First-principles data

When rhombohedral BTO (-2% uniaxial strain along [0001]) is calculated with MACE-MPA-0 (machine-learned potential), the energy relative to the unstrained cell is 3.750 meV/atom and the uniaxial stress, positive in tension is -4.595 GPa. When GeO6Si2 (C222, orthorhombic) (+2% biaxial strain in the (010) plane, other dimensions held) is calculated with r2SCAN, the energy relative to the unstrained cell is 9.970 meV/atom and the mean in-plane stress, positive in tension is 5.820 GPa.